First-principles data

Formula & Case & Method & Remark & Result \\
\hline
CH$_3$/Ni$_2$Al$_3$(10-11) (Al-terminated) & - & optB88-vdW//rev-vdW-DF2 & the same calculation in rev-vdW-DF2 missed its lab check on binding energies & Gibbs free energy change on adsorption (harmonic) at 200 °C and 10 Pa -1.47 eV; Gibbs free energy change on adsorption (harmonic) at 300 °C and 10 Pa -1.24 eV; Gibbs free energy change on adsorption (harmonic) at 400 °C and 10 Pa -1.02 eV \\
ZrCpCl3 adsorbed on Al-terminated D023-ZrAl3(110) & - & rev-vdW-DF2 & this method missed its lab check on binding energies & Gibbs free energy change on adsorption (harmonic) at 200 °C and 10 Pa -0.18 eV; Gibbs free energy change on adsorption (harmonic) at 300 °C and 10 Pa 0.11 eV; Gibbs free energy change on adsorption (harmonic) at 400 °C and 10 Pa 0.40 eV \\
Al(N(CH3)2)2(CH3) adsorbed on Al-terminated γ-TiAl(110) & - & rev-vdW-DF2 & this method missed its lab check on binding energies & Gibbs free energy change on adsorption (harmonic) at 400 °C and 10 Pa -0.36 eV \\
AlI adsorbed on Al/Cu-terminated η2-CuAl (001) (b < c < a axis convention) & - & optB88-vdW//rev-vdW-DF2 & the same calculation in rev-vdW-DF2 missed its lab check on binding energies & Gibbs free energy change on adsorption (harmonic) at 200 °C and 10 Pa -0.89 eV; Gibbs free energy change on adsorption (harmonic) at 300 °C and 10 Pa -0.65 eV; Gibbs free energy change on adsorption (harmonic) at 400 °C and 10 Pa -0.41 eV \\
C$_2$H$_2$ adsorbed on Si-terminated ZrSi$_2$(021) (axes c < a < b) & - & RPBE//rev-vdW-DF2 & the same calculation in rev-vdW-DF2 missed its lab check on binding energies & Gibbs free energy change on adsorption (harmonic) at 200 °C and 10 Pa -0.61 eV; Gibbs free energy change on adsorption (harmonic) at 300 °C and 10 Pa -0.35 eV; Gibbs free energy change on adsorption (harmonic) at 400 °C and 10 Pa -0.09 eV \\
Al(Me-amd)(CH3)2 adsorbed on Co(0001) & Me-amd: N,N'-dimethylacetamidinate & r2SCAN+rVV10//rev-vdW-DF2 & the same calculation in rev-vdW-DF2 missed its lab check on binding energies & Gibbs free energy change on adsorption (harmonic) at 200 °C and 10 Pa -0.27 eV; Gibbs free energy change on adsorption (harmonic) at 300 °C and 10 Pa 0.07 eV \\
Zn(C$_2$H$_5$)$_2$ adsorbed on the W (110) facet & - & rev-vdW-DF2 & this method missed its lab check on binding energies; some starts fell apart, so it may be short-lived & Gibbs free energy change on adsorption (harmonic) at 200 °C and 10 Pa -0.53 eV; Gibbs free energy change on adsorption (harmonic) at 300 °C and 10 Pa -0.27 eV; Gibbs free energy change on adsorption (harmonic) at 400 °C and 10 Pa -0.01 eV \\
SiH$_3$Br adsorbed on the Si-terminated HfSi(210) surface (b < c < a) & - & optB88-vdW//rev-vdW-DF2 & the same calculation in rev-vdW-DF2 missed its lab check on binding energies; some starts fell apart, so it may be short-lived & Gibbs free energy change on adsorption (harmonic) at 200 °C and 10 Pa -0.44 eV; Gibbs free energy change on adsorption (harmonic) at 300 °C and 10 Pa -0.19 eV; Gibbs free energy change on adsorption (harmonic) at 400 °C and 10 Pa 0.07 eV \\